Calculated properties

We ran r2SCAN on I bound to the Os vacancy in cubic OsAl (space group Pm-3m) (I with 8 Al and 6 Os neighbors) and found that its I vibrational energy ħω (lowest of three modes, frozen host lattice) is 15 meV, its ħω_2 of I in the frozen host (ω1 ≤ ω2 ≤ ω3) is 15 meV and its highest vibrational mode energy ħω of I (host atoms fixed) is 15 meV.
When interstitial I in Pt (space group Fm-3m) (most stable site, I next to 9 Pt, host Pt displaced off the lattice sites) is calculated with r2SCAN (remark: run without spin, though r2SCAN would give the crystal moments), the I vibrational energy ħω (lowest of three modes, frozen host lattice) is 19 meV, the ħω_2 of I in the frozen host (ω1 ≤ ω2 ≤ ω3) is 19 meV and the highest vibrational mode energy ħω of I (host atoms fixed) is 29 meV.
We ran r2SCAN on I diffusing interstitially in cubic TiC (space group Fm-3m) (I kicks out a host C in its rest configuration, highest-energy saddle point for 3D diffusion, 4×Ti and 4×C around I, displaced host Ti and C) and found that its lower local-mode energy ħω_⊥ of iodine transverse to the path (frozen host) is 21 meV and its energy ħω of the higher of the two I modes transverse to the diffusion path (frozen lattice) is 43 meV.